DFT results

Bi(0001) deposited on β-gallia-type Ga2O3(010) by r²SCAN+rVV10 => spacing 2.43 Å
orthorhombic BaPd(010)/hexagonal Ti5Si3(10-10) junction by r²SCAN+rVV10 => work of separation 1.67 J/m², shortest distance across 2.56 Å, contact potential -1.61 eV
bilayer with HfSSe on top of PtSeTe by r²SCAN+rVV10 with HSE06 band edges (remark: unreliable, as it has next to no gap; this method failed a lab check: barrier for holes) => hole barrier from the lower sheet into the upper 1.24 eV
InP0.5Sb0.5/Al0.25Ga0.75Sb on Al0.25Ga0.75Sb(001) by HSE06 + SOC => electron barrier from the first layer into the second 0.576 eV, hole barrier from the first layer into the second -0.186 eV, calculated first layer's gap 0.482 eV, calculated second layer's gap 0.872 eV
tetragonal HfSiS(001)/rhombohedral Al2O3(01-12) junction by r²SCAN+rVV10 => shortest distance across 2.42 Å, interface dipole 0.0351 eV
Sc6In2O (Fm-3m, #225), (311) surface by r2SCAN meta-GGA => work function 3.47 eV
Mo(110) on NaTaO3(120) (orthorhombic perovskite structure) by r²SCAN+rVV10 => spacing 1.29 Å
P42/mnm RuO2(110) on R-3 MgPdF6(21-3-2) by r²SCAN+rVV10 with HSE06 band edges (remark: this method failed a lab check: a barrier's change between two metals on one substrate) => electron barrier 0.560 eV, hole barrier 3.68 eV
Cmcm NaAlF4(010) on Cmce Bi2TeO6(010) by r²SCAN+rVV10 => work of separation 0.431 J/m², shortest distance across 2.32 Å, interface dipole -1.01 eV
fluorite CaF2(110)/SiC(110) (F-43m) junction by r²SCAN+rVV10 => work of separation 1.17 J/m², shortest distance across 1.70 Å, interface dipole -3.17 eV
Ti4SiN3 (P63/mmc, #194) by r2SCAN meta-GGA => bulk modulus 232 GPa
Fm-3m SrF2(110) on I4mm BaSrTi2O6(110) [perovskite (100)], fit 2 by r²SCAN+rVV10 => work of separation 1.37 J/m², shortest distance across 2.01 Å, interface dipole -1.14 eV
GaSb–AlxGa1−xSb (x = 0.125) heterointerface on a (001) GaSb substrate by HSE06 + SOC => electron barrier from the first layer into the second 0.0671 eV, hole barrier from the first layer into the second 0.0600 eV, calculated first layer's gap 0.589 eV, calculated second layer's gap 0.716 eV
film of SiC(110) (F-43m) on cubic GaP(110) by r²SCAN+rVV10 with HSE06 band edges => valence offset (film less substrate) -0.914 eV, conduction offset (film less substrate) -0.902 eV
fluorite CaF2(110)/rhombohedral KLaO2(10-14) junction, fit 2 by r²SCAN+rVV10 => work of separation 0.966 J/m², shortest distance across 2.37 Å, interface dipole 0.767 eV
L21 Co2FeAl(100) contact on tetragonal LiOH(001) by r²SCAN+rVV10 with HSE06 band edges (remark: this method failed a lab check: a barrier's change between two metals on one substrate) => electron barrier 1.91 eV, hole barrier 4.28 eV
ZrS2 on WSi2N4 by HSE06 with r²SCAN's spin-orbit shift (remark: unreliable, as it has next to no gap) => calculated lower sheet's gap 2.73 eV, calculated upper sheet's gap 1.98 eV
rhombohedral PdCoO2(0001)/hexagonal Ti(0001) junction, fit 3 by r²SCAN+rVV10 => work of separation 7.15 J/m², shortest distance across 2.14 Å, contact potential 3.22 eV
film of rhombohedral ZnPtF6(01-12) on rhombohedral LaAlO3(10-14) by r²SCAN+rVV10 with HSE06 band edges => valence offset (film less substrate) -1.07 eV, conduction offset (film less substrate) -2.04 eV
tetragonal Zr5Te4(110)/hexagonal AlN(10-10) junction by r²SCAN+rVV10 => shortest distance across 2.47 Å, interface dipole -0.125 eV
bilayer with WTeS on top of MoSTe by r²SCAN+rVV10 with HSE06 band edges => electron barrier from the lower sheet into the upper -1.03 eV
hexagonal Sc5Si3(10-10)/MAX-phase Ti2AlN(0001) junction, fit 2 by r²SCAN+rVV10 => work of separation 3.95 J/m², shortest distance across 2.52 Å, contact potential -0.262 eV
La/a-ZrO2 gate stack by r²SCAN with HSE06 band edges (remark: a learned potential made the glass; doubtful) => hole barrier 4.34 eV
rutile RuO2(110)/hexagonal La(0001) junction by r²SCAN+rVV10 => work of separation 4.94 J/m², shortest distance across 2.23 Å, contact potential 2.22 eV
Pm-3m TbZn(100) on Fm-3m KF(100) by r²SCAN+rVV10 with HSE06 band edges (remark: this method failed a lab check: a barrier's change between two metals on one substrate; 4f levels left out) => electron barrier 2.80 eV, hole barrier 5.60 eV
Cu on amorphous HfO2 by r2SCAN meta-GGA (remark: a learned potential made the glass; this method failed a lab check: effective work function on HfO₂) => effective work function 4.05 eV
film of TiO2(110) (P42/mnm) on β-SiB3(100) by r²SCAN+rVV10 with HSE06 band edges => valence offset (film less substrate) -2.19 eV, conduction offset (film less substrate) -1.00 eV
Pnma ScAlO3(110) on R-3m Th3N4(0001) by r²SCAN+rVV10 => work of separation 1.54 J/m², shortest distance across 1.89 Å, interface dipole 0.0307 eV
Pt(001) on CaSnO3(001) (orthorhombic perovskite structure) by r²SCAN+rVV10 (remark: this method failed a lab check: a work of adhesion's change between two substrates) => work of separation 2.01 J/m², work of adhesion (at most twice the metal's surface energy) 2.01 J/m², contact angle 101 degrees
CsCl-type PrCd(100) contact on cubic CdS(100) by r²SCAN+rVV10 with HSE06 band edges (remark: this method failed a lab check: a barrier's change between two metals on one substrate; 4f levels left out) => electron barrier 0.00178 eV, hole barrier 2.11 eV
Ag(001) deposited on TeO2(101) by r²SCAN+rVV10 (remark: this method failed a lab check: a work of adhesion's change between two substrates) => work of separation 0.610 J/m², work of adhesion (at most twice the metal's surface energy) 0.607 J/m², contact angle 122 degrees
Pb on InAs(110) by r2SCAN meta-GGA => interface energy 0.504 J/m²